rev-vdW-DF2 predicts that Cl2(ads) on clean Pt(111) (coverage 0.94 per nm², reacted: split into 2 × Cl (on Pt), 1 Cl-Cl bond opened) has a shortest bond from adsorbate Cl to surface Pt of 2.48 Å.